Simulation summary

Formula; System; Method; Remark; Minimum Ti–N bond length [Å]; Longest Ti–N bond length [Å]; Substrate–adsorbate bond distance d(Ti–Cl) [Å]
clean (100) surface of TiN; "surface Ti atom (bonded to 5 N, and to Cl of the adsorbate; 0.1 Å above the adsorbate-free surface's top heavy atom) beside the adsorbed product of the step TaCl5 → TaCl4* + Cl*, surface coverage 0.86 nm⁻²"; r2SCAN+rVV10; the product may have lower forms; 2.11; 2.20; 2.34